gaseous WCl4; ωB97M-V//ωB97X-D3(BJ) (remark: the singlet is spin-contaminated, so the true gap may be twice this; strong spin-orbit coupling is left out); singlet energy relative to the triplet: 31.2 kJ/mol
calcium- and niobium-codoped wurtzite GaN, with 33.3% and 16.7% of cation sites occupied, respectively, stress-free, Ga24Ca16Nb8N48 SQS supercell, one configuration; r²SCAN+rVV10 (remark: not checked against measurements); a-axis lattice constant: 3.466 Å; cell length c: 5.309 Å